Calculated properties

At the LAK level, F_O in W(110)/m-HfO2(010)/W(110) (O excess of 5.6 nm⁻²) (interface 1, m-HfO2 side, 9.9 Å from the electrode's surface plane, site bonded to 3 Hf, 9.4×10¹³ /cm²) (remark: one site in one model) shows a charge state adopted at the electrode's Fermi energy of 1 e, a Bader electrons gained by the electrode from the defect of 0.41 and a qB(F), the net Bader charge of -0.82 e.